Simulation summary

[DFT-PBEsol] PdSeS (Pca21), (100) surface, 8.7 Å film: electron work function = 4.74 eV
[DFT-PBEsol] tetragonal VTaC2 (P4/mmm, tetragonal), (110) face, 8.7 Å thick: electron work function = 3.93 eV
[DFT-r2SCAN] monoclinic CaBAs (C2/m, monoclinic), (010) face, 7.1 Å thick: electron work function = 3.22 eV
[DFT-r2SCAN] orthorhombic WZrSi2 (Pmc21, orthorhombic), (010) face, 5.0 Å thick: electron work function = 3.95 eV
[DFT-PBEsol] monoclinic ZrVNi4 (C2/m, monoclinic), (100) face, 7.8 Å thick: electron work function = 4.84 eV
[DFT-PBEsol] BaCo2As2 (I4/mmm), (101) surface, 11.0 Å film: electron work function = 4.09 eV
[DFT-PBEsol] orthorhombic TiNiSi, (001) face, 7.0 Å thick: electron work function = 4.03 eV
[DFT-PBE] face-centered cubic Ti, (110) face, 11.5 Å thick: electron work function = 2.64 eV; vs lab value: Ti (P63/mmc): work function 4.14 eV (mean of literature values, contact potential)
[DFT-PBEsol] cubic TaC (F-43m, cubic), (110) face, 11.9 Å thick: electron work function = 4.16 eV; vs lab value: TaC (Fm-3m): work function 3.7 eV (in vacuum, approximate)
[DFT (LDA)] SnPbS2, (110)-oriented film, t_film ≈ 12 Å, surface ∥ parent {100}_cubic, outermost Pb → Cd: electron work function = 4.70 eV
[DFT-PBE] rhombohedral ordered Ta0.5Nb0.5C (R-3m, rhombohedral), (010) face, 9.4 Å thick: electron work function = 3.98 eV
[optB88-vdW] ε-Ag3Sn (Pmmn), (001) surface, 15.8 Å film: electron work function = 4.32 eV
[DFT-PBE] LiGaGe-type LiZnSb, (10-10) face, 3.9 Å thick: electron work function = 4.16 eV
[DFT-PBE] Ta2NbSi6, (001)-oriented film, thickness ≈ 13 Å, indexed as {0001} in the underlying hexagonal cell: electron work function = 4.29 eV
[vdW-DF2] monoclinic TiSnSe4 (P2/m, monoclinic), free-standing 2D crystal, 4 ML: electron work function = 6.11 eV
[vdW-DF-cx] AgCuIn4 (I422), (100) surface, 10.3 Å film: electron work function = 3.76 eV
[DFT (LDA)] rock-salt YBi (Fm-3m, cubic), (110) face, 11.0 Å thick: electron work function = 4.12 eV
[DFT-PBE] trigonal VNbCN (P3m1, trigonal), (11-20) face, 7.2 Å thick: electron work function = 3.57 eV
[DFT (LDA)] Ni3Si (Pm-3m), (111) surface, 10.1 Å film: electron work function = 5.08 eV
[DFT (LDA)] Sc3In, (111) film, about 8 Å thick, with Cd for the outermost In: electron work function = 3.95 eV
[RPBE] rhombohedral Li4Ag2InBi (R3m, rhombohedral), (11-20) face, 4.6 Å thick: electron work function = 3.09 eV
[DFT-r2SCAN] rock-salt NbC (Fm-3m, cubic), (001) face, 9.0 Å thick: electron work function = 3.55 eV; vs lab value: NbC (Fm-3m): work function 4.02 eV (298 K)
[DFT-PBE] monoclinic WGeSi (C2/m, monoclinic), (001) face, 6.1 Å thick: electron work function = 4.77 eV
[DFT-PBE] alpha-Fe, (001) face, 7.0 Å thick: electron work function = 3.38 eV; vs lab value: work function 4.68 eV (bcc, single crystal, (001) face)